KNaRuOsO6 (R-3, #148)
functional: r2SCAN+rVV10
shear modulus: 35 GPa
Young's modulus: 92 GPa